{"formula": "In-Zn-O in the amorphous phase (In:Zn at. ratio 1:2)", "case": "O atom (of a hydroxyl; neighbours In at 2.22 Å (which has 6 O), In at 2.26 Å (6 O), Zn at 2.29 Å (5 O); H at 0.973 Å; 0.97 Å from the defect) at interstitial H (charge +1; as a hydroxyl; nearest metals Zn at 2.3 Å, Zn at 2.5 Å, In at 2.7 Å, In at 2.7 Å and In at 2.7 Å), 1 eV broadening, energies calibrated against the measured ZnO peak", "xc": "r²SCAN with half a core hole", "remark": "such values missed their lab check; a learned potential made the glass", "O K-edge XANES onset energy at σ = 0.25 Mb [eV]": 533.27, "centre of gravity of the oxygen K-edge X-ray absorption spectrum over 528–548 eV [eV]": 539.82, "O K-edge XAS peak position (1st of 4 peaks) [eV]": 535.4, "O K-edge absorption peak energy (2nd of 4 peaks) [eV]": 539.5, "O K-edge XAS peak energy E_peak (3rd of 4) [eV]": 541.2, "position of the 4th of 4 absorption peaks at the O K edge [eV]": 543.8}
{"formula": "alpha-Al2O3", "sg": "R-3c, rhombohedral", "case": "Mo_Al, charge 0, spin 3/2, about C3 symmetry, nucleus: Al with 6 O at 1.82 to 1.99 Å, 3.27 Å from the atom with the most spin, mean of 3 alike", "xc": "HSE06 hybrid DFT", "remark": "the isotropic part lacks core polarization", "smallest-magnitude principal value of the ²⁷Al hyperfine tensor [MHz]": 4.50, "intermediate-magnitude principal value of the ²⁷Al hyperfine tensor [MHz]": 4.71, "largest-magnitude principal value of the ²⁷Al hyperfine tensor [MHz]": 6.62}
{"formula": "AlN(10-10) fully covered with Al–OH and N–H groups (one adsorbate per top-layer Al or N)", "case": "band of the Al-O stretch of OH bonded to Al and Hf (one mode per cell) at the reacting site after the step O-H* + Hf(NMe2)4 → O-Hf(NMe2)3* + HNMe2, slab model with a cell area of 0.9 nm²", "xc": "rev-vdW-DF2", "remark": "the product may have lower forms", "avg. bond length (stretching bonds) [Å]": 1.770}
{"formula": "SiH2(NHtBu)2 adsorbed on α-cristobalite SiO2(101) with 4.9 F per nm²", "case": "intact molecule, surface coverage 0.61 nm^-2", "xc": "r²SCAN+rVV10", "deformation energy of the surface [eV]": 0.03, "E_def(adsorbate) [eV]": 0.03, "adsorbate-surface interaction energy E_int at the adsorbed geometry [eV]": -0.67, "nonlocal dispersion component of E_ads [eV]": -0.44}